[optB88-vdW] Rb2KInI2Br2 (P2/m) (remark: doubtful: it includes the strain energy of another functional's geometry): energy of mixing from Rb2KInBr4 and Rb2KInI4 in the P2/m structure = 16.02 meV/atom